hexagonal Na3P (space group P63/mmc), (10-10) surface, 17.1 Å film / revTPSS / calculated E_gap: 0.00 eV
Ru2CoCuAl2 (space group P4/mmm), (110) slab, thickness t = 4.1 Å / PBEsol / calculated E_gap: 0.00 eV